PbTlZr$_{12}$C$_{6}$Te$_{4}$ (P$\bar{6}$)
functional: DFT-r2SCAN
ΔH$_{f}$: -0.93 eV per atom

Zn$_{14}$HgCa$_{6}$Sb$_{14}$ (P$\bar{3}$), non-spin-polarized
functional: HSEsol
cell volume per atom: 24.8 Å³ per atom

Nb$_{2}$Zr$_{3}$Ge$_{3}$ (P6$_{3}$/mcm)
functional: DFT-r2SCAN
bulk modulus B$_{0}$: 148 GPa

K2UW2O10 (Pnma), (001) surface
functional: DFT-r2SCAN
surface energy σ: 0.39 J m-2

Pb$_{13}$Cu$_{2}$Pd$_{11}$Zr$_{13}$ (P1)
functional: DFT-r2SCAN
bulk modulus B$_{0}$: 116 GPa

In$_{2}$La$_{4}$KN$_{3}$ (R$\bar{3}$m)
functional: PBEsol, with faces that a learned potential relaxed and DFT didn't
E$_{f}$ (5 nm NP, from slabs relaxed by MLIP, not DFT): -0.784 eV per atom

K2Sr14Ge3Te9 (P1)
functional: r²SCAN+rVV10
cell volume per atom: 34.4 Å³ per atom

InCdHgLiS$_{4}$ (P$\bar{1}$)
functional: HSE06+D3
cell volume per atom: 22.5 Å³ per atom

Sc$_{2}$Se$_{3}$ (Fddd)
functional: r²SCAN+rVV10
net magnetic moment μ: 0.00 μB per atom

Sc3C2F (Cmcm)
functional: DFT-PBEsol
cell volume per atom: 12.4 Å³ per atom

HfCl$_{2}$ (R3m)
functional: r²SCAN+rVV10
net magnetic moment μ: 0.00 μB per atom

Al$_{2}$Y$_{4}$O$_{9}$(20$\bar{1}$) slab (P2$_{1}$/c)
functional: DFT-r2SCAN
ionisation energy: 5.39 eV

Bi$_{6}$LaSbS$_{12}$ (P2$_{1}$/m)
functional: optB88-vdW
cell volume per atom: 25.4 Å³ per atom

Al$_{2}$Sr$_{2}$BaN$_{4}$ (Pnna)
functional: DFT-r2SCAN
cell volume per atom: 16.4 Å³ per atom

Sr2La2Sc6Ru2Sn4N (P4/mmm)
functional: DFT-r2SCAN
remark: the magnetic order is undecided
site magnetic moment (max.): 0.06 μ_B
net magnetization: 0.01 T
absolute DOS spin polarization at E$_{F}$: 16 %

Ag$_{6}$Ni$_{16}$As$_{7}$ (Fm$\bar{3}$m)
functional: DFT-r2SCAN
cell volume per atom: 12.8 Å³ per atom

BiMgTaO6 (P42nm)
functional: r²SCAN+rVV10
net magnetic moment μ: 0.00 μB per atom

AlLa$_{2}$N$_{3}$(101) slab (C2/c)
functional: DFT-r2SCAN
surface energy σ: 1.23 J m-2

Sn$_{6}$Cu$_{5}$Sb$_{2}$ (R$\bar{3}$m)
functional: r²SCAN+rVV10
ΔH$_{f}$: 0.04 eV per atom

Ag$_{3}$Ni$_{2}$Mn (Fd$\bar{3}$m)
functional: DFT-r2SCAN
net magnetic moment μ: 0.72 μB per atom

PdGe$_{11}$O$_{24}$ (P1)
functional: r²SCANh
computed band gap including spin-orbit coupling: 3.30 eV
density: 6.51 g/cm³
energy relative to competing phases: 42 meV/atom

InBe$_{8}$Mg$_{7}$S$_{16}$ (P1)
functional: DD-RSH-CAM with spin-orbit coupling
computed VBM–CBM gap: 1.86 eV

Nd2MgHfO6 (P21/c)
functional: DFT-r2SCAN
remark: 4f levels left out
computed VBM–CBM gap: 5.09 eV

half-Heusler ZrIrAs (F-43m)
functional: DFT-r2SCAN
density: 10.37 g/cm³
energy relative to competing phases: -44 meV/atom
atomisation energy per atom: 6.29 eV per atom

quartz-type AlAsO$_{4}$
functional: DFT-r2SCAN
density: 3.34 g/cm³
energy relative to competing phases: -91 meV/atom
atomisation energy per atom: 5.15 eV per atom
expt.: density = 3.25 g/cm³ (trigonal, 298 K)

CdMg$_{3}$O$_{4}$ (I4/mmm)
functional: DFT-HSE06
computed VBM–CBM gap: 2.80 eV

Re$_{3}$W$_{3}$InS$_{8}$ (R3)
functional: r²SCAN+rVV10
G: 46 GPa
modulus of elasticity: 113 GPa

Ge$_{2}$AsP (P6$_{3}$mc)
functional: DFT-HSE06
cell volume per atom: 25.4 Å³ per atom

V$_{4}$Mg$_{2}$B$_{9}$ (R$\bar{3}$m)
functional: DFT-r2SCAN
net magnetic moment μ: 0.00 μB per atom

OsIr$_{3}$Sb$_{3}$Te$_{2}$S$_{3}$ (P2$_{1}$)
functional: r²SCAN+rVV10
net magnetic moment μ: 0.00 μB per atom

V$_{4}$Ni$_{4}$Mg$_{7}$O$_{17}$ (P1)
functional: DFT-HSE06
net magnetic moment μ: 0.12 μB per atom

Y2GeO5 (C2/c), (100) surface
functional: DFT-r2SCAN
ionisation energy: 6.14 eV